DFT results

formula; space group; method; result
C12H10Li2O6; C2/c; r2SCAN+rVV10 shifted to the HSE06 gap; "real part of the refractive index for E ∥ b at 589 nm 1.58; refractive index (589 nm, 23° from c) 1.85; refractive index at 589 nm in a direction 22° from the a axis 2.20"
La2SF4; P42/mnm; DFT-r2SCAN; "DOS effective mass md* of the conduction band 2.9 m_0; effective conduction band density of states (300 K) 1.2e+20 cm^-3; energy separation to the next conduction band 0.02 eV; effective hole mass 3.7 m_0; hole density-of-states effective mass 4.5 m_0; effective density of states for holes at room temperature 2.4e+20 cm^-3"